Calculated properties

Crystal  Symmetry  System  Functional  Result
antiperovskite Sc3InN  Pm-3m  -3.6% uniaxial strain along [110], other dimensions held  HISS  lowest optical phonon frequency at Γ (imaginary shown as negative) 161.7 cm^-1
TaW$_{2}$Mo$_{2}$ intermetallic  I4/mmm  -  PBEsol  incompressibility 282 GPa
CaZnSi (calcium zinc silicide)  Cmcm  -  HSEsol  calculated band-gap energy 0.00 eV
InGa$_{5}$P$_{5}$Sb  P3m1  -  HISS  calculated band-gap energy 0.76 eV